NbAg5 (space group P4/mmm); HISS (remark: without LO-TO splitting); maximum zone-center phonon frequency (no LO-TO splitting) 181 1/cm
YNbS4 (space group I41/a); DFT-PBEsol; atomic volume 22.0 A^3/atom